DFT results

Calculations on the band of the O-H stretch of OH bonded to Si and Y (one mode per cell) at the reacting site before the step Y-O-H* + HfCl4 → Y-O-HfCl3* + HCl (earlier: YCp3 binds at O-H and loses Cp as CpH, then H2O replaces the grafted group's Cp with OH, releasing CpH (twice)) on SiO₂(101) (α-cristobalite, 4.9 single silanols/nm²) (simulation cell of 1.6 nm²) with r2SCAN+rVV10 (remark: not checked against measurements; one OH had gained or lost an atom beforehand, which the equation doesn't show; noisy force constants) yield an IR intensity per cell with the field normal to the surface of 32 km/mol.